Calculated properties

At the PBEsol level, Co substituting for Fe in Ti2FeIr (P4/mmm) (1 in 8) shows a length of lattice vector a of 2.979 Å, a lattice parameter c of 6.130 Å, an average distance from the dopant site to its 8 nearest neighbors of 2.555 Å and a change in cell volume per atom of 0.111 %.
At the r2SCAN level, Ta-site Hf (Hf(Ta)) in TaZn2Al5 (C2/m, #12) (sublattice concentration 1/4) shows a length of lattice vector a of 5.594 Å, a unit-cell parameter b of 5.441 Å, a lattice parameter c of 8.607 Å, an average distance from the dopant site to its 12 nearest neighbors of 2.849 Å and a change in cell volume per atom of 1.206 %.